Compound, Space group, System, Functional, Theoretical band gap [eV], expt.
V2AlC MAX phase(10-10) surface, P63/mmc, film thickness 5.0 Å, LDA, 0.00, "bulk V2AlC (MAX phase, P63/mmc): band gap = 0 eV (a metal, no gap)"
Al-Cu compound Al2Cu, C2/m, "(100) slab, film thickness 13.4 Å", PBE, 0.00, "bulk Al2Cu (Al2Cu type, I4/mcm): band gap = 0 eV (a metal, no gap)"
3C-SiC(110) surface, -, 4.6 Å thick hydrogen-passivated film, PBE, 2.71, "bulk SiC (β, sphalerite, F-43m): band gap = 2.3 eV (298 K)"
ordered Hf0.25Zr0.75S2, P-3m1, -, PBE+D3(BJ), 0.67, -